Simulation summary

formula, symmetry, system, measured, theory, remark, result
Ga5NPAs3, P1, Cm order with 42% unlike pairs, -, r2SCAN meta-GGA, -, volume 20 Å3/atom
CuNi8PdSn2, No. 156, -, -, HSE06 hybrid DFT, -, E_f 0.0 eV atom⁻¹
Mn4Pd5, I4/mmm, -, -, r2SCAN meta-GGA, not the ground state, magnetic moment 2.0 μ_B/atom
CdSnSTe, Cm, -, -, r2SCAN meta-GGA, -, volume 28 Å3/atom
C38-type AlGeMn, -, +0.5% [100] uniaxial strain, "unstrained AlGeMn (Cu2Sb type, P4/nmm): saturation moment per atom 0.567 μB", rev-vdW-DF2+SOC, -, magnetic moment 0.6 μ_B/atom
K3NbSe2Te2, No. 42, -, -, HSE06 hybrid DFT, -, E_f -1.1 eV atom⁻¹
6R-TaS2, R3m, +3.6% shear strain between [11-20] and [0001], -, TM, -, N(E) within ~0.2 eV of EF 0.576 states/eV per atom
F2H4K3Tl3, No. 5, -, -, BEEF-vdW, doubtful: the gap is so narrow that the bands may be crossed or inverted, computed band gap 0.1 eV
Co8Mn, No. 139, -, -, r2SCAN meta-GGA, -, N(E) within ~0.2 eV of EF 0.580 states/eV per atom; near-EF spin polarization -54.21 %; highest spin moment of any atom 3.526 μB
CH4, No. 217, at p = 1 GPa, -, r²SCAN+D3(BJ), without LO-TO splitting, highest optical phonon frequency at Γ 3167 1/cm
Co4InSc5, No. 123, -, -, DFT (PBEsol), -, lowest optical phonon frequency at Γ (imaginary shown as negative) 55.90 1/cm
Cs4KCuO2Se, P4/mmm, -, -, DFT (PBEsol), -, "elastic stiffness c33 51.16 GPa; elastic stiffness c44 4.86 GPa; Poisson's ratio (Voigt–Reuss–Hill average) 0.338; speed of sound (longitudinal, polycrystalline) 2.832 km s⁻¹; aggregate shear-wave velocity VS 1.402 km s⁻¹; elastic Debye temperature θD 145.4 K"